Calculated properties

crystal, symmetry, system, theory, surface energy [J/m^2]
Ba(BF₄)F, Pmn2₁, (010) slab, r²SCAN, 0.3